Computed values

r2SCAN+rVV10 gives RbBeBr3 (Immm) a density of 3.71 g/cm³, an energy above competing phases of 6 meV/atom and a cohesive energy of 3.36 eV/atom. r2SCAN gives TlHg2Sm2K (#123) a density of 8.74 g/cm³ and a states at Fermi level of 0.604 per eV per atom. r2SCAN predicts that Sm2ZnGe2 (P4/mbm) has a density of 7.60 g/cm³, an energy above competing phases of 87 meV/atom and a states at Fermi level of 0.32 per eV per atom. r2SCAN gives GaMgCa (#62) a density of 3.05 g/cm³, an energy above competing phases of -12 meV/atom, a cohesive energy of 2.60 eV/atom and a states at Fermi level of 0.64 per eV per atom. r2SCAN+rVV10 predicts that Cs2GeBr2F4 (I4/mmm) has a density of 4.52 g/cm³, an energy above competing phases of 37 meV/atom and a cohesive energy of 3.79 eV/atom. r2SCAN gives AuKS (#63) a density of 5.38 g/cm³, an energy above competing phases of -20 meV/atom and a cohesive energy of 3.29 eV/atom. r2SCAN gives BeCd3Te4 (#215) a density of 5.61 g/cm³, an energy above competing phases of 32 meV/atom and a cohesive energy of 2.52 eV/atom. r2SCAN+rVV10 gives Pt2PrB2C (#139) a density of 11.81 g/cm³, an energy above competing phases of 2 meV/atom and a states at Fermi level of 0.34 per eV per atom. r2SCAN predicts that MgZnO2 (R-3m) has a density of 5.31 g/cm³, an energy above competing phases of 51 meV/atom and a cohesive energy of 4.47 eV/atom. HSE06+D3 predicts that SrHfP2 (R-3m) has a density of 6.30 g/cm³ and an energy above competing phases of -28 meV/atom. r2SCAN+rVV10 predicts that ThK2Sb2 (#164) has a density of 4.96 g/cm³, an energy above competing phases of 86 meV/atom and a cohesive energy of 3.49 eV/atom. r2SCAN predicts that Na2Ba2TeF4 (Cmmm) has a density of 4.62 g/cm³, an energy above competing phases of 43 meV/atom and a cohesive energy of 4.47 eV/atom.